First-principles data

formula	symmetry	case	method	remark	density of electronic states g(E) within roughly 0.2 eV on either side of the Fermi level [states/eV per atom]	average Fermi velocity [10⁵ m/s]
PbSiCSn	Pmm2	on the lattice of GeSiCSn	LDA	doubtful	0.271	8.257